Calculated properties

We ran optB88-vdW//PBE0-D3(BJ) on the gas-phase reaction POF3 → PF2O + F (remark: not checked against measurements) and found that its molar enthalpy of reaction at 298 K is 572.0 kJ mol⁻¹.
When the gas-phase reaction VF4 + H2O → VF3(OH) + HF is calculated with ωB97M-V//PBE0-D3(BJ) (remark: not checked against measurements), the reaction enthalpy change, ΔH_rxn (298 K) is 22.7 kJ mol⁻¹, the reaction Gibbs free energy at 298 K and 1 bar is 22 kJ mol⁻¹, the reaction Gibbs free energy at 500 K and 1 bar is 21 kJ mol⁻¹ and the reaction Gibbs free energy at 700 K and 1 bar is 19 kJ mol⁻¹.